Computed values

ωB97X-D3(BJ) predicts that the transition state of the gas-phase reaction MoH2Cp2 + SiF(OH)(OSiH3)2 → MoH(OSiF(OSiH3)2)Cp2 + H2 (singlet path; second reactant: a molecular model of a silanol beside a fluoride; surface modeled: silica) has an abs(ν_imag) of 588 cm-1, a Mo–H bond length (additional bond between the reactants) of 2.38 Å, a MBO(Mo–H) for the additional bond between reactants 1 and 2 of 0.18 and a Hirshfeld charge of the first reactant fragment of 0.62 e.